When the initial uptake of RuO4 after the inhibitor 1,2,4-triazole (100 Pa; a full layer wherever it stays) on bare Cu(111) versus methylated amorphous SiO2 (a model of SiOCH), with 2.8 Si-CH3 and 1.4 OH per nm² (precursor at 10 Pa) is calculated with transition-state theory on rev-vdW-DF2//r2SCAN+rVV10 (no better than guessing on published processes) (remark: this method missed its lab check on sticking probabilities; first steps on ideal surfaces, not a film's selectivity; one patch of a glass that a learned potential made; the slab may have a lower form; this approach missed its lab check on selectivity; uptake on Cu(111) is rough; uptake on SiOCH may be too low), the log10 of the uptake rate ratio of Cu(111) to SiOCH at 150 °C is 8.2 and the log10 of the uptake rate ratio of Cu(111) to SiOCH at 250 °C is 6.3.